Computed values

Formula	Space group	System	Functional	Result
TaVS5	Pm	-	SCAN	N(E) within ~0.2 eV of E<sub>F</sub> 0.405 states/eV per atom; largest atomic spin magnetic moment 1.145 μ_B
tetragonal RuNi<sub>6</sub>Al	P4/mmm, #123	uniaxial [110] strain of +1.6%	DFT-PBE	N(E) within ~0.2 eV of E<sub>F</sub> 1.076 states/eV per atom; spin polarisation of the electronic states near the Fermi level -19.79 %; largest atomic spin magnetic moment 1.311 μ_B; strain energy 1.181 meV per atom; longitudinal stress in uniaxial tension (+) or compression (−) 2.218 GPa
GeS	-	sheet, on the lattice of GeSe	DFT-PBE	EA 3.53 eV
ScMg2Se3F	P-6m2	-3% biaxial strain in the (0001) plane	DFT-PBE	volume per atom 17.9 Å3/atom